Simulation summary

reaction SiH3CH3* → SiH2CH3* + H* on Si-terminated IrSi(011) (axes b < a < c) precovered with 4.4 PF3 per nm², simulation cell of 1.57 nm² in the surface plane by r2SCAN+rVV10//rev-vdW-DF2 (remark: not checked against measurements) → reaction energy for separately adsorbed reactants and products -0.99 eV
surface reaction CHCHCHC* + O* ⟶ CCHCHC* + OH* on the Ir(100) slab by rev-vdW-DF2 (remark: not checked against measurements) → reaction energy for separately adsorbed reactants and products -0.23 eV
the reaction CH3NH2* → CH3NH* + H* on Al/Cu-terminated η2-CuAl(001) (axes b < c < a) by RPBE//rev-vdW-DF2 (remark: not checked against measurements) → reaction energy for separately adsorbed reactants and products -0.13 eV
the reaction Al(C2H5)3Br* → Al(C2H5)2Br* + C2H5* on Al-terminated D023-ZrAl3(110) by r2SCAN+rVV10//rev-vdW-DF2 (remark: this method puts whole depositions too far uphill) → reaction energy for separately adsorbed reactants and products -0.73 eV
surface reaction Al(CH3)F_ads → AlF_ads + CH3_ads at the Al/Ru-terminated (110) surface of RuAl by r2SCAN+rVV10//rev-vdW-DF2 (remark: this method puts whole depositions too far uphill; the slab's lower magnetic state isn't used) → reaction energy for separately adsorbed reactants and products -0.24 eV
reaction Ti(N(CH3)2)Cl2* → Ti(N(CH3)2)Cl* + Cl* on Si-terminated C49-TiSi2(021) (axes a < c < b) by optB88-vdW//rev-vdW-DF2 (remark: this method puts whole depositions too far uphill) → reaction energy for separately adsorbed reactants and products -0.46 eV
otherwise clean Ge(001)-2×1, reaction CH(CH3)2* → H* + C3H6(g) (β-hydride elimination; the group's β H atom goes to a surface Ge atom that is two bonds from its site) at the two atoms of one dimer (Ge-CH(CH3)2 and Ge-H), 2.56 nm² cell by r2SCAN+rVV10 (remark: not checked against measurements) → reaction energy to the separated products 1.91 eV, ΔE_rxn (adsorbed products, before desorption) 1.04 eV, ΔE_des of the gaseous product 0.87 eV
elementary step Si2H6* → 2 SiH3* over Ru(0001) in the presence of 2.5 coadsorbed acac ligands per nm², 1.59 nm² cell, acac: acetylacetonate by rev-vdW-DF2 (remark: not checked against measurements; an adsorbate has partly split; an adsorbed state may be short-lived; it may split as it lands) → reaction energy for separately adsorbed reactants and products -0.25 eV